| Formula | Symmetry | System | Functional | Mean nearest-neighbour (NN) spacing [Å] | Height difference between the highest and lowest nuclei in the film [Å] | Shortest nearest-neighbor distance [Å] |
|---|---|---|---|---|---|---|
| orthorhombic MnO₄V | No. 31 | (1 0 0) surface, d_slab = 8.6 Å | DFT (PBE) | 1.762 | 9.515 | 1.595 |